Computed values

Calculations on the reaction cyclo[C(CC)CCC(CH2)CHCH]* → cyclo[C(CC)CCC(CH)CHCH]* + H* on Ru(10-15) with harmonic transition-state theory on optB88-vdW//rev-vdW-DF2 (remark: the same calculation in rev-vdW-DF2 missed its lab check on barriers) yield a log10 k_fwd (s⁻¹) at 200 °C of 4.6, a log10 k_fwd (s⁻¹) at 300 °C of 6.1, a log10 k_fwd (s⁻¹) at 400 °C of 7.1 and a log10 of the reverse rate coefficient in s⁻¹ per surface site at 300 °C, for unit coverages of the reacting species of 7.7. Calculations on the reaction CCCHO* → CHCC* + O* on Mo(111) with harmonic transition-state theory on RPBE//rev-vdW-DF2 yield a log10 k_fwd (s⁻¹) at 200 °C of 8.6, a log10 k_fwd (s⁻¹) at 300 °C of 9.4, a log10 k_fwd (s⁻¹) at 400 °C of 10.0 and a log10 of the reverse rate coefficient in s⁻¹ per surface site at 300 °C, for unit coverages of the reacting species of 1.4.